Calculations on a (010) film of La3Bi7 (about 13 Å thick, with Sn for the outermost Bi) with HSE yield a computed band gap of 0.00 eV. Calculations on the (001) face of NaFeGe2O6 pyroxene (10.5 Å thick) with HSE (remark: not the ground state) yield a computed band gap of 1.72 eV. With GGA-PBEsol, we obtain for the (110) face of tetragonal Fe5Sb4 (I4/m) (19.6 Å thick) a computed band gap of 0.00 eV. Calculations on the (010) face of orthorhombic SrMgAgAl2 (Imm2) (6.8 Å thick) with HSE yield a computed band gap of 0.00 eV.